Computed values

K2 Na2 O12 Ta3 W1 [R3m, #160] | DFT-r2SCAN | shear modulus 125 GPa | Young's modulus 313 GPa
La1 N2 Zr1 [Fd-3m, #227] | DFT-r2SCAN | shear modulus 117 GPa | Young's modulus 292 GPa
N7 Sc3 Ti4 [R3, #146] | DFT-r2SCAN | shear modulus 187 GPa | Young's modulus 452 GPa
Cu2Mg5Cd3I18 [P321] | r2SCAN+rVV10 | shear modulus 10 GPa | Young's modulus 26 GPa
C1 N1 Re1 Zr2 [P4/nmm, #129] | DFT-PBEsol | shear modulus 170 GPa | Young's modulus 423 GPa
Cs1 Ir5 S8 [C2/m, #12] | DFT-r2SCAN | shear modulus 40 GPa | Young's modulus 103 GPa
B6 Co1 Er2 [P4/mbm, #127] | DFT-r2SCAN | shear modulus 163 GPa | Young's modulus 380 GPa
Ag3 Y1 [Pmmn, #59] | DFT-r2SCAN | shear modulus 25 GPa | Young's modulus 69 GPa
AlIr5V6O24 [C2/m] | r2SCAN+U | shear modulus 56 GPa | Young's modulus 143 GPa
Ba1 O6 Sr1 Ti2 [R3m, #160] | r2SCAN+rVV10 | shear modulus 72 GPa | Young's modulus 184 GPa
Cu2 O11 Ta3 Ti1 [Cc, #9] | r2SCAN+U | shear modulus 68 GPa | Young's modulus 181 GPa
Cl3 Er1 [C2/m, #12] | DFT-r2SCAN | shear modulus 8 GPa | Young's modulus 21 GPa
Ge1 Se1 [R-3m, #166] | r2SCAN+D4 | shear modulus 21 GPa | Young's modulus 51 GPa
Mg2VO3 [C2/m] | r2SCAN+U | shear modulus 124 GPa | Young's modulus 300 GPa
Be5 Po1 Te4 [R3m, #160] | r2SCAN+rVV10 | shear modulus 41 GPa | Young's modulus 100 GPa
As1 Cd1 Mg1 P1 Zn1 [P3m1, #156] | r2SCAN+rVV10 | shear modulus 23 GPa | Young's modulus 63 GPa
Tl2VO3 [P21/m] | r2SCAN+U | shear modulus 10 GPa | Young's modulus 26 GPa
Ag2 Ga1 Rb3 S4 [P2_1/c, #14] | r2SCAN+rVV10 | shear modulus 9 GPa | Young's modulus 23 GPa
Ba4 Nb2 O9 [P321, #150] | DFT-r2SCAN | shear modulus 34 GPa | Young's modulus 90 GPa
Ga2 Ge1 Mg1 N4 [I-4, #82] | DFT-r2SCAN | shear modulus 101 GPa | Young's modulus 256 GPa
In1 P1 Si2 [Pmn2_1, #31] | r2SCAN+rVV10 | shear modulus 48 GPa | Young's modulus 120 GPa
O3 Sr4 [R-3m, #166] | r2SCAN+rVV10 | shear modulus 23 GPa | Young's modulus 60 GPa
HfTa4C3 [R-3m] | DFT-r2SCAN | shear modulus 161 GPa | Young's modulus 403 GPa
Hf1 Nb3 Ti2 [C2/m, #12] | DFT-PBEsol | shear modulus 36 GPa | Young's modulus 100 GPa